Calculated properties

crystal & space group & theory & enthalpy of formation [eV/atom] \\
\hline
Ag1 Al7 Ca2 & P4mm & DFT-r2SCAN & -0.28 \\
Mo1 Pt3 & P4/mmm & DFT-r2SCAN & -0.28 \\
Cl1 I1 S2 Sc2 & Pmm2 & r2SCAN+rVV10 & -2.10 \\
Au8 Pt1 & I4/mmm & DFT-r2SCAN & 0.02 \\
Ta2NbRu & Fm-3m & DFT-r2SCAN & -0.29 \\
Am3 O6 Sc1 & R-3 & DFT-r2SCAN & -3.34 \\
RbBaYCl6 & P-31c & r2SCAN+rVV10 & -2.68 \\
Ba2GeN2 & Cmce & DFT-r2SCAN & -0.70 \\
Fe1 Ir1 Ru1 W1 & Pmmm & DFT-r2SCAN & -0.07 \\
Cs6TcP4 & P63mc & r2SCAN+rVV10 & -0.51 \\
Al1 Ce1 Se4 Tl1 & P2_1/m & r2SCAN+rVV10 & -1.23 \\
In3 Sc2 Zr1 & P4/mmm & DFT-r2SCAN & -0.52 \\